{"compound": "amorphous Si3N4 with 4.3 F and 4.3 NH per nm²", "system": "etch step (*N)2SiF2 + CF4(g) → (*N)SiF3 + *N(CF3) (CF4 breaking the Si-N back bond; once the site has reacted with 1 HF), at the Si that starts bonded to F at 1.58, F at 1.58, N at 1.72 and N at 1.74 Å, whose 1.72 Å bond breaks, 1.16 nm² cell", "method": "r2SCAN+rVV10", "remark": "one patch of a glass that a learned potential made; one site of one small amorphous model; the surface is metastable, as it has a lower form", "Hirshfeld charge on the reacting Si atom at the transition state [e]": 0.51, "Hirshfeld charge on the reacting C atom at the transition state [e]": 0.39, "Hirshfeld charge on the reacting F atom at the transition state [e]": -0.19}